Calculated properties

When the gas-phase reaction GaCl2(NHEt) → GaHCl2 + HN=CHMe is calculated with transition-state theory on PBE0-D3(BJ) (remark: not checked against measurements), the base-10 logarithm of the high-pressure limiting rate constant (in s⁻¹) at 200 °C is -4.9, the base-10 logarithm of the high-pressure limiting rate constant (in s⁻¹) at 300 °C is -1.8 and the base-10 logarithm of the high-pressure limiting rate constant (in s⁻¹) at 400 °C is 0.4. We ran HISS + transition-state theory with r2SCAN prefactors on H interstitial in amorphous InGaZnO4 (cooling rate 3 K/ps) (N = 168 atoms, sample 5) (remark: a learned potential made the glass; the activation energy is too high, to judge by measurements) and found that its activation energy E_a for diffusion of the defect with charge +1 between 100 and 400 °C is 1.06 eV and its log10 of the Arrhenius prefactor of the diffusivity in cm²/s for charge +1 between 100 and 400 °C is -1.6. We ran r2SCAN-D4//ωB97X-D3(BJ) on dissociative electron ionisation of an isolated IrHCl3 molecule into IrCl3⁺, atomic hydrogen and 2 outgoing electrons (remark: not checked against measurements; a ground state's spin is unsure) and found that its thermochemical threshold E_th(0 K) is 11.86 eV. We ran r2SCAN meta-GGA on NiAl (Pm-3m) (remark: not checked against measurements) and found that its bulk Sharvin conductance per unit area in the [110] direction at 300 K is 1.03 ×10¹⁵ S/m². When the O atom (of those within 4 Å) whose 1s level changes most at an O vacancy holding two H (charge 0) in amorphous-phase Ga2O3 is calculated with HSE06 ΔSCF on r2SCAN geometries (remark: not checked against measurements; a learned potential made the glass), the avg. ΔBE(O 1s) (4 sites, vs. mean O BE of the defect-free film) is 0.14 eV, the lowest of 4 site-resolved oxygen 1s binding-energy shifts, with the oxygen mean in the defect-free film taken as zero is -0.60 eV, the ΔBE(O 1s) relative to the O mean in the defect-free film (max of 4 sites) is 0.97 eV and the 1σ scatter in ΔE_B(O 1s) over 4 sites is 0.66 eV. When a Cl atom (in Cl4Ta; bonded to Ta; one of 2 alike) of reacted TaCl5 (split into Cl4Ta (on Al and Ru) and Cl (on Al and Ru)) on clean RuAl(110) (adsorbed at a surface density of 1.00 × 10¹⁴ per cm²) is calculated with RPBE ΔSCF on r2SCAN+rVV10 geometries (remark: its lab check passed, but had no case like this; other products may be lower), the Cl 2p3/2 BE (vs. E_F, one-point calibration to experiment) is 198.64 eV. When a freestanding 1.72-nm-thick (111)-oriented thin film of cubic ZrN (Fm-3m) (13-atomic-layer slab with two Zr-terminated surfaces) is calculated with PBEsol on rescaled r2SCAN geometries (remark: functionals differ widely on its moments; another spin state competes), the DOS at E_F is 0.566 states/(eV atom). We ran RPBE on rescaled r2SCAN geometries on B trapped at a vacancy of N in TiN (Fm-3m) (B next to 6 Ti) (remark: not checked against measurements) and found that its E_b of interstitial B to the vacancy (no ZPE, E_b > 0 for attraction) is 4.86 eV and its B–vacancy binding energy (relative to interstitial B, positive for attraction, with r2SCAN ZPE correction) is 4.86 eV. We ran r2SCAN on r2SCAN+rVV10 geometries on Ca replacing Al at the 180° (11-20) DW in wurtzite-phase AlN (armchair IDB with a defect of charge -1 per 107 Å² of wall, coherent flat-wall migration) (remark: not checked against measurements; uncorrected for its images' field, which can attract the wall) and found that its domain-wall step barrier through the defect, easier direction is 1.865 eV, its energy barrier for the domain wall to step through the defect in the harder direction is 1.865 eV, its overall energy barrier for the domain wall to pass the defect, easier direction is 2.217 eV and its overall DW propagation barrier across the defect site (harder direction) is 2.217 eV. We ran r2SCAN meta-GGA on a complex of a C substitutional and a N substitutional (CGe–NGe) in alpha-Ge (at the measured lattice, charge -3, atom: N with 1 C at 1.24 Å and 1 Ge at 1.87 Å, part of the defect) and found that its ground-state q_Bader(N) is -1.44 e. We ran DD-r2SCAN on a vacant As site (VAs) in zincblende GaAs (F-43m) (ground-state structure at each charge state q) and found that its charge-state -1 relaxation volume, Fermi level pinned to the valence band edge is -25.0 Å³, its ΔV_rel (q = -1, E_F = E_C) is -43.3 Å³, its min. slope of formation energy vs. (001) biaxial tensile strain across orientational variants of the defect, q = -1, E_F = VBM is 42 meV/%, its maximum dE_f/dε over defect orientations for biaxial tensile strain in the (001) plane, q = -1, E_F at the VBM is 317 meV/%, its strain sensitivity of the defect formation energy under [110] uniaxial tensile stress, signed minimum over orientations (q = -1, Fermi level at VBM) is 21 meV/% and its strain coefficient of the formation energy (tension positive) for uniaxial loading along [110] with free lateral relaxation, most positive over orientations, charge -1, Fermi level at E_V is 156 meV/%. We ran HISS on O vacancy near the amorphous Al2O3/amorphous InGaZnO4 interface (0.4 Å into the amorphous Al2O3 from interface 2, total charge +2, reaction: H in the O vacancy + H on a nearby anion → the vacancy + H2) (remark: one path at one site in one model; not checked against measurements) and found that its forward activation energy is 1.66 eV, its backward barrier is 0.16 eV and its ΔE = E_final − E_initial is 1.50 eV.